Computed values

compound  symmetry  case  functional  remark  result  measured
L12 Au3Li  -  (1 1 1) face, 6.9 Å film  r2SCAN+D3(BJ)  doubtful: it includes the strain energy of another functional's geometry  specific surface energy 1.20 J m⁻²  -
kesterite Cu2ZnSnSe4  -  neutral copper vacancy (V(Cu)) (site 1 of 2), 32-atom cell  GGA-PBE  -  average outward movement of the atoms coordinating the defect site -0.095 Å; max. displacement of host atoms 0.114 Å  -
α-SnO  -  two-dimensional crystal, 3 layers  optB88-vdW  -  E_vac − E_CBM 3.51 eV  SnO (P4/nmm): electron affinity 3.8 eV (printed film about 4 nm thick, UPS)
Ge4S2TeSe  Pc  -  rev-vdW-DF2  -  electron effective mass 0.31 m_e  -
In6P5As  C222, orthorhombic  magnesium atom occupying an indium lattice site (Mg(In)) (next to 1 As and 3 P), 1 in 12  r2SCAN meta-GGA  -  lattice constant a 5.915 Å; b-axis lattice constant 17.84 Å; lattice constant c 5.926 Å; mean dopant-site bond length (CN = 4) 2.543 Å; ΔV/V (per-atom volumes) -0.540 %  -
InSnO3Br  Pmmm, orthorhombic  gallium atom occupying a tin lattice site (Ga(Sn)), 1 in 4  GGA-PBEsol  -  lattice constant a 3.567 Å; b-axis lattice constant 4.000 Å; lattice constant c 6.549 Å; mean dopant-site bond length (CN = 6) 2.091 Å; ΔV/V (per-atom volumes) -1.590 %  -
InGaSe2  -  neutral indium vacancy (V(In)) in a sheet, 32-atom cell, from the pure elements  MACE-MPA-0 (machine-learned potential)  -  defect formation enthalpy ΔH_f 2.40 eV  -
AlBN2  -  two-dimensional crystal  PBE+D3(BJ)  -  VBM depth below vacuum 5.23 eV  -
ilmenite NaNbO3  -  (10-11) face, 17.9 Å film  r2SCAN meta-GGA  doubtful: it includes the strain energy of another functional's geometry  specific surface energy 0.73 J m⁻²  -
HfWC  P3m1, trigonal  (11-20) face, 7.7 Å film  GGA-PBE  -  electronic DOS in a window of about ±0.2 eV centered on the Fermi energy 0.697 states/eV per atom  -
BiSbTe3  C2/m, monoclinic  two-dimensional crystal, 2 layers  PBE+D3(BJ)  -  energy of cleavage 0.46 J m⁻²  -
BiSbSeTe2  R3m, rhombohedral  two-dimensional crystal, 1 layer  PBE+D3(BJ)  -  calculated direct gap E_g,dir 1.074 eV  -
RbLaS2  R-3m, rhombohedral  neutral lanthanum vacancy (V(La)), 28-atom cell, from the pure elements  SevenNet-0 (machine-learned potential)  -  defect formation enthalpy ΔH_f 7.81 eV  -
HgZnSSe  P3m1, trigonal  aluminum atom occupying a zinc lattice site (Al(Zn)), 1 in 9  r2SCAN meta-GGA  -  calculated largest E_g near the Fermi energy 0.615 eV; calculated E_LUMO − E_HOMO 0.000 eV  -
Cd3MgZn2O6  P31m, trigonal  (10-10) face, 10.1 Å film  r2SCAN+D4  -  E_vac − E_CBM 4.62 eV  -
Cs4H4Se3SO16  P1, triclinic  -  GGA-PBE  -  formation enthalpy -1.13 eV per atom  -